Calculated properties

3C-SiC in F-43m, Ag on Si's site, 3C polytype, charge -1, spin 1, about C3v symmetry, nucleus: Si with 4 C at 1.81 to 1.90 Å, 3.8 Å from the atom with the most spin, mean of 3 alike by DD-PBE0 on HSE06 geometries -> spin-up minus spin-down electron count in the atom's Voronoi cell 0.008 electrons
ordered Hf0.5Zr0.5O2 in Pc, Hf-site Y paired with O-site F, polar orthorhombic phase, Hf and Zr in alternate (001) planes, charge -1, spin 1/2, on the O site with 1 Hf and 2 Zr at a mean 2.11 Å, about C1 symmetry, nucleus: Zr with 7 O at 2.07 to 2.21 Å, 3.31 Å from the atom with the most spin by HSE06 (remark: this charge is never the stable one) -> spin-up minus spin-down electron count in the atom's Voronoi cell 0.098 electrons, Ns↑ − Ns↓ in the atom's PAW sphere 0.007 electrons, d contribution to the site's PAW-sphere spin magnetisation 0.069 electrons
baddeleyite-type HfO2, Hf-site Zr paired with Hf-site Ta, charge 0, spin 1/2, about C1 symmetry, nucleus: Hf with 7 O at 2.04 to 2.25 Å, 3.44 Å from the atom with the most spin by r²SCAN on HSE06 geometries -> spin-up minus spin-down electron count in the atom's Voronoi cell 0.010 electrons
diamond cubic Si in Fd-3m, interstitial Cu, charge 0, spin 1/2, about Td symmetry, nucleus: Si with 4 Si at 2.36 Å, 7.09 Å from the atom with the most spin, mean of 4 alike by HSE06 (remark: probably depends on the cell's size) -> spin-up minus spin-down electron count in the atom's Voronoi cell 0.002 electrons, Ns↑ − Ns↓ in the atom's PAW sphere 0.001 electrons
zinc-blende InP in F-43m, P vacancy paired with In-site Si, charge +1, spin 1/2, about Cs symmetry, nucleus: P with 4 In at 2.54 to 2.59 Å, 6.62 Å from the atom with the most spin, mean of 2 alike by PBEsol on HSE06 geometries -> spin-up minus spin-down electron count in the atom's Voronoi cell 0.018 electrons